{"formula": "CH2CHC* dissociation to CHCHC* + H* on the CoSi(100) surface exposing both Co and Si", "xc": "RPBE//rev-vdW-DF2", "remark": "not checked against measurements", "reaction energy (each species adsorbed separately) [eV]": 0.27}
{"formula": "Mo(CO)3* dissociation to Mo(CO)2* + CO* on β-Mo2N(001) (Mo/N termination)", "xc": "optB88-vdW//rev-vdW-DF2", "remark": "this method puts whole depositions too far uphill; the surface itself rearranges", "reaction energy (each species adsorbed separately) [eV]": -0.58}
{"formula": "elementary step cyclo[CCHCHCH(O)CHCH]* + O* -> cyclo[CCCHCH(O)CHCH]* + OH* on the Mo(110) surface", "xc": "rev-vdW-DF2", "remark": "not checked against measurements", "reaction energy (each species adsorbed separately) [eV]": 0.53}
{"formula": "non-crystalline HfO2 with 6.7 surface OH groups per square nanometer", "case": "reaction O-H* + HfCp2Me2 → O-Hf(C5H5)Me2* + CpH (HfCp2Me2 = bis(cyclopentadienyl)dimethylhafnium) at a full inhibitor layer of (dimethylamino)trimethylsilane (bound by SiMe3(NMe2) + H* → SiC3H9* + C2H7N; 2.5 per nm²), less one molecule per cell,, 1.19 nm² of surface per supercell", "xc": "ωB97M-V//r²SCAN+rVV10", "remark": "not checked against measurements; one patch of a glass that a learned potential made", "reaction energy (from the separated reactants to the adsorbed products) [eV]": -1.28, "reaction energy (from the separated reactants to the separated products) [eV]": -0.82}
{"formula": "cyclo[CH(CH3)CH2CH2CH2CH2]* → cyclo[C(CH3)CH2CH2CH2CH2]* + H* on Rh(111)", "xc": "r²SCAN+rVV10//rev-vdW-DF2", "remark": "not checked against measurements; the slab's lower magnetic state isn't used", "reaction energy (each species adsorbed separately) [eV]": -0.07}
{"formula": "SiOCH model surface of methylated a-SiO2 (2.8 Si-CH3/nm², 1.4 OH/nm²)", "case": "reaction O-H* + Ru(PhEt)(Et-chd) → O-Ru(PhEt)(Et-chd·H)* (Ru(PhEt)(Et-chd) = (1-ethyl-1,4-cyclohexadiene)(ethylbenzene)ruthenium) at a full inhibitor layer of (dimethylamino)trimethylsilane (bound by SiMe3(NMe2) + H* → SiC3H9* + C2H7N; 0.7 per nm²), 1.45 nm² of surface per supercell", "xc": "r²SCAN+rVV10", "remark": "not checked against measurements; one patch of a glass that a learned potential made; the slab may have a lower form", "reaction energy (from the separated reactants to the adsorbed products) [eV]": -0.14}
{"formula": "ZnF* + H* → Zn* + HF* on the Ru(0001) surface", "xc": "RPBE//rev-vdW-DF2", "remark": "this method puts whole depositions too far uphill", "reaction energy (each species adsorbed separately) [eV]": 1.03}
{"formula": "the reaction SiF2I* → SiFI* + F* on Ni/Si-terminated NiSi(010) (axes b < a < c)", "xc": "rev-vdW-DF2", "remark": "not checked against measurements", "reaction energy (each species adsorbed separately) [eV]": -0.63}
{"formula": "clean C54-TiSi2(001)", "case": "reaction MoO2Cl2 → MoO2Cl* + Cl* at a full inhibitor layer of ethanol (bound by EtOH → C2H5O* + H*; 5.1 per nm²), less one molecule per cell,, 1.57 nm² of surface per supercell", "xc": "optB88-vdW//r²SCAN+rVV10", "remark": "not checked against measurements; other bonds change too; the inhibitors move aside, over an unknown barrier; the slab has a lower form", "reaction energy (from the separated reactants to the adsorbed products) [eV]": -2.26}
{"formula": "amorphous Si42C10O64 cell representing H-free SiOC with 9 at.% C", "case": "reaction Si-C + HF → Si-F + H-C of one molecule with one Si-C bond, attack at Si bearing 2 O and 2 C, at one 2.05 Å bond selected for a low-energy TS, leaving C attached to 4 Si with its other bonds at 100°, 101° and 113° to this one", "xc": "r²SCAN+rVV10", "remark": "this method missed its lab check on reaction energies; the glass is a bond-switching model", "reaction energy (from the free gas and the empty glass, negative if favourable) [eV]": -1.51}
{"formula": "elementary step Co(CH2CHCH2)(CO)* → Co(CH2CHCH2)* + CO* on CoAl(110) with mixed Al/Co termination", "xc": "rev-vdW-DF2", "remark": "this method puts whole depositions too far uphill; the program warned about an electronic state", "reaction energy (each species adsorbed separately) [eV]": -0.24}
{"formula": "bare Cu(111) surface", "case": "reaction [CH3S]* + Ru(EtCp)2 → EtCp* + [CH3S]Ru(EtCp) (Ru(EtCp)2 = bis(ethylcyclopentadienyl)ruthenium) at a full inhibitor layer of methanethiol (bound by MeSH → CH3S* + ½ H2; 6.1 per nm²), less one molecule per cell,, 1.48 nm² of surface per supercell", "xc": "r²SCAN+rVV10", "remark": "not checked against measurements", "reaction energy (from the separated reactants to the separated products) [eV]": 2.70}
{"formula": "decomposition of adsorbed CNC(CH2)NC to adsorbed CH2CNC and adsorbed CN on the Ni(111) surface", "xc": "r²SCAN+rVV10//rev-vdW-DF2", "remark": "not checked against measurements", "reaction energy (each species adsorbed separately) [eV]": 0.40}
{"formula": "non-crystalline TiO2 with 4.1 surface OH groups per square nanometer", "case": "reaction OH* + AcOH → OAc* + H2O (AcOH = acetic acid), 1.46 nm² of surface per supercell", "xc": "rev-vdW-DF2//r²SCAN+rVV10", "remark": "not checked against measurements; one patch of a glass that a learned potential made", "reaction energy (from the separated reactants to the adsorbed products) [eV]": -1.03, "reaction energy (from the separated reactants to the separated products) [eV]": -0.63, "desorption energy of the gaseous product [eV]": 0.40}
{"formula": "cyclo[CH2CH2CH2CH2CH2]* → cyclo[CH2CH2CH2CH2CH]* + H* on W(110)", "xc": "r²SCAN+rVV10//rev-vdW-DF2", "remark": "not checked against measurements", "reaction energy (each species adsorbed separately) [eV]": -1.07}
{"formula": "the reaction OSiO* → SiO* + O* on Al/Ni-terminated NiAl(110)", "xc": "optB88-vdW//rev-vdW-DF2", "remark": "not checked against measurements", "reaction energy (each species adsorbed separately) [eV]": 0.69}
{"formula": "surface step H2O* + I* → HI* + OH* on the (111) face of iridium", "xc": "r²SCAN+rVV10//rev-vdW-DF2", "remark": "not checked against measurements", "reaction energy (each species adsorbed separately) [eV]": 2.19}
{"formula": "CH3CH(a) → CH2CH(a) + H(a) on the Si-terminated (111) face of NiSi2", "xc": "rev-vdW-DF2", "remark": "not checked against measurements", "reaction energy (each species adsorbed separately) [eV]": -0.03}
{"formula": "bare RuAl(110)", "case": "etch step CCl4(g) → CCl3 (on 1 Ru) + Cl (on 1 Ru), where the CCl3 is held only through its Cl, with no bond from its C to the surface (CCl4 breaking its C-Cl bond), 1.00 nm² cell", "xc": "RPBE//r²SCAN+rVV10", "remark": "not checked against measurements; a far lower form of the product probably exists; its electronic state is in doubt; r2SCAN+rVV10's magnetism here may be an artefact; the product is barely a minimum", "reaction energy (from the separated reactants to the product) [eV]": -0.08}
{"formula": "CH3NH* → CH2NH* + H* step on ruthenium/silicon-terminated CsCl-type RuSi(110)", "xc": "rev-vdW-DF2", "remark": "not checked against measurements", "reaction energy (each species adsorbed separately) [eV]": 0.38}
{"formula": "the reaction SiF3I* → SiF3* + I* on Si-terminated PtSi(011) (axes b < a < c)", "xc": "r²SCAN+rVV10//rev-vdW-DF2", "remark": "not checked against measurements", "reaction energy (each species adsorbed separately) [eV]": -1.73}
{"formula": "otherwise H-passivated Si(001)-2×1 surface with Ge as the topmost atomic layer", "case": "reaction Cl* + H* → HCl(g) (recombinative desorption; both atoms leave one Ge atom) with both atoms from the first of two neighbouring top atoms that aren't dimerised (GeH-Cl and GeH-H), slab model with a 2.36 nm² lateral cell", "xc": "RPBE//r²SCAN+rVV10", "remark": "not checked against measurements", "reaction energy (to the separated products) [eV]": 0.81, "reaction energy (to the adsorbed products, before desorption) [eV]": 0.75, "desorption energy of the gaseous product [eV]": 0.07}
{"formula": "wurtzite-type CoO(0001) surface with a bridging OH coverage of 5.7 nm⁻² (model of the native oxide of Co)", "case": "reaction O-H* + HfCl4 → O-HfCl3* + HCl at a full inhibitor layer of acetylacetone (enol) (bound by Hacac + OH* → C5H7O2* + H2O; 2.8 per nm²), 1.40 nm² of surface per supercell", "xc": "optB88-vdW//r²SCAN+rVV10", "remark": "not checked against measurements; this method nearly closes the oxide's gap", "reaction energy (from the separated reactants to the separated products) [eV]": -1.16}
{"formula": "reaction CH* → C* + H* on Si-terminated ZrSi2(021) (axes c < a < b)", "xc": "optB88-vdW//rev-vdW-DF2", "remark": "not checked against measurements", "reaction energy (each species adsorbed separately) [eV]": 0.06}
{"formula": "amorphous Ta2O5 with 4.7 OH per nm²", "case": "reaction O-H* + HfCl4 → O-HfCl3* + HCl at a full inhibitor layer of bis(dimethylamino)dimethylsilane (bound by SiMe2(NMe2)2 + H* → SiC4H12N* + C2H7N; 3.1 per nm²), 1.27 nm² cell", "xc": "optB88-vdW//r²SCAN+rVV10", "remark": "not checked against measurements; one patch of a glass that a learned potential made; the separated products may be too high; the slab has a lower form", "reaction energy (from the separated reactants to the separated products) [eV]": 0.90}
{"formula": "bare (100) face of TiN", "case": "reaction Hf(NMe2)4 → C8H23HfN4* + H* (by C-H scission, on the surface's metal atoms; Hf(NMe2)4 = tetrakis(dimethylamido)hafnium) at a full inhibitor layer of 3-hexyne (bound by hexyne → C6H9* + ½ H2; 2.8 per nm²), 1.78 nm² of surface per supercell", "xc": "optB88-vdW//r²SCAN+rVV10", "remark": "not checked against measurements; a product has no bond to the surface, and might desorb; its electronic state is in doubt", "reaction energy (from the separated reactants to the adsorbed products) [eV]": 0.73}
{"formula": "hydrogenated amorphous silicon carbide (a-SiC:H, 42 at.% H, Si40C44H60 cell)", "case": "reaction Si-CH3 + H2O → Si-OH + CH4 of one molecule with one Si-CH3 bond, mean value for 3 representative bonds", "xc": "rev-vdW-DF2 on r²SCAN+rVV10 geometries", "remark": "the same calculation in r2SCAN+rVV10 missed its lab check on reaction energies; the glass is a bond-switching model", "reaction energy (from the free gas and the empty glass, with the by-product removed to the gas, negative if favourable) [eV]": -1.19}
{"formula": "the reaction (MeCp)* → cyclo[C(CH2)CHCHCHCH]* + H* on Al/Sc-terminated Al3Sc(111)", "xc": "rev-vdW-DF2", "remark": "not checked against measurements", "reaction energy (each species adsorbed separately) [eV]": 0.07}
{"formula": "reaction cyclo[CH2CH2CH2CH2CH]* → cyclo[CH2CH2CH2CHCH]* + H* on Si-terminated hexagonal MoSi2(10-11)", "xc": "r²SCAN+rVV10//rev-vdW-DF2", "remark": "not checked against measurements", "reaction energy (each species adsorbed separately) [eV]": -0.34}
{"formula": "Si(111) with one H bonded to every outermost Si atom", "case": "etch step (*Si)2SiF2 → the surface without it + SiF2(g) (SiF2 leaving; once the site has reacted with 1 HF), periodic surface cell, 1.15 nm² in area", "xc": "RPBE//r²SCAN+rVV10", "remark": "r2SCAN+rVV10 missed its lab check on desorption", "reaction energy (to the separated products) [eV]": 2.04}
{"formula": "a-Si3N4 surface bearing 4.3 NH2 groups and 4.3 NH groups per nm²", "case": "reaction N-H* + HfCp(NMe2)3 → N-Hf(C5H5)(NMe2)2* + HNMe2 (HfCp(NMe2)3 = (cyclopentadienyl)tris(dimethylamido)hafnium) at a full inhibitor layer of CF3COOH (bound by CF3COOH + NH2* → C2O2F3* + NH3; 3.4 per nm²), 1.16 nm² of surface per supercell", "xc": "rev-vdW-DF2//r²SCAN+rVV10", "remark": "not checked against measurements; its edge-sharing tetrahedra may be unusually reactive; one patch of a glass that a learned potential made; the slab has a lower form", "reaction energy (from the separated reactants to the separated products) [eV]": 0.96}
{"formula": "elementary step AlH(CH3)2Cl* → AlH(CH3)Cl* + CH3* on RhAl(110) with mixed Al/Rh termination", "xc": "RPBE//rev-vdW-DF2", "remark": "this method puts whole depositions too far uphill; a bond is so stretched that an adsorbate may be little more than its pieces", "reaction energy (each species adsorbed separately) [eV]": -0.20}